Simulation summary

1. bare TiN(100), reaction [CH3O]* + Ru(EtCp)2 → EtCp* + [CH3O]Ru(EtCp) (Ru(EtCp)2 = bis(ethylcyclopentadienyl)ruthenium) at a full inhibitor layer of trimethoxy(phenyl)silane (bound by SiPh(OMe)3 → SiC8H11O2* + CH3O*; 1.1 per nm²), 1.78 nm² cell, gas at 10 Pa: transition-state theory on r²SCAN+rVV10 (remark: not checked against measurements; no saddle was found; the products lie above the transition state; with estimated vibrations) common logarithm of the net per-site reaction rate in s⁻¹ at 150 °C, competition from other reactions ignored -40.5, common logarithm of the net per-site reaction rate in s⁻¹ at 250 °C, competition from other reactions ignored -32.1, common logarithm of the net per-site reaction rate in s⁻¹ at 350 °C, competition from other reactions ignored -26.5
2. m-ZrO₂(1̄11) hydroxylated with 4.5 bridging OH nm⁻², reaction [C6H5N]H* + HfCl4 → [C6H5N]HfCl3* + HCl at a full inhibitor layer of aniline (bound by aniline + OH* → C6H6N* + H2O; 2.3 per nm²), less one molecule per cell,, 1.33 nm² supercell, gas pressure 10 Pa: transition-state theory on rev-vdW-DF2//r²SCAN+rVV10 (remark: not checked against measurements; a higher saddle may lie on the way; from a constrained structure, not a true saddle; with estimated vibrations) common logarithm of the net per-site reaction rate in s⁻¹ at 150 °C, competition from other reactions ignored -4.3, common logarithm of the net per-site reaction rate in s⁻¹ at 250 °C, competition from other reactions ignored -1.0, common logarithm of the net per-site reaction rate in s⁻¹ at 350 °C, competition from other reactions ignored 1.3